Calculated properties

sodium aluminum hexafluoride (Na3AlF6) (No. 146); DFT (r2SCAN); magnetization M 0.00 μ_B/atom
O1 S3 Si2 (No. 162); DFT (r2SCAN); magnetization M 0.00 μ_B/atom
Ba8Fe7GaSi4O28 (P1); r2SCAN+U (remark: the magnetic order is undecided); magnetization M 0.10 μ_B/atom
Tl4AgGaTe4 (I222); DFT (r2SCAN); magnetization M 0.00 μ_B/atom
N6 Ti1 Zn3 Zr2 (No. 33); r2SCANh; magnetization M 0.00 μ_B/atom
YAG (yttrium aluminium garnet); DFT (r2SCAN); magnetization M 0.00 μ_B/atom
thortveitite-type YPS; DFT (r2SCAN); magnetization M 0.00 μ_B/atom
CdTeSe (P213); r2SCAN+rVV10; magnetization M 0.00 μ_B/atom